DFT results

We ran r2SCAN+rVV10 on tetragonal Rb$_3$Na$_2$I$_3$Cl$_2$ (#139) and found that its E$_{hull}$ is 63 meV per atom, its cohesive energy per atom is 3.00 eV per atom, its density ρ is 3.14 g/cc and its SOC-corrected formation energy is -1.813 eV per atom.

We ran r2SCAN+rVV10 on C15H15Cl2N3O4 (P-1) and found that its n(C 2p) per atom summed over filled states is 2.6, its carbon 2p band centre (filled states only, valence band top at zero) is -5.39 eV, its n(H 1s) per atom summed over filled states is 0.7, its hydrogen 1s band centre (filled states only, valence band top at zero) is -5.58 eV, its n(O 2p) per atom summed over filled states is 4.3 and its oxygen 2p band centre (filled states only, valence band top at zero) is -4.32 eV.